Simulation summary

Compound, Symmetry, Case, Functional, Remark, Photoluminescence linewidth at 0 K for recombination of a valence-band hole with the defect in charge state +1 [eV]
monoclinic HfO2, #14, "Te dopant on an O site, on the O site with 3 Hf neighbours at a mean 2.08 Å, net spin 0 μB at charge +2 and 1 μB at charge +1", DD-r²SCAN, it has rearranged away from the named sites; a lower electronic state was found; one charge is never the lowest (negative U); the host also self-traps holes; such values missed their lab check, 0.48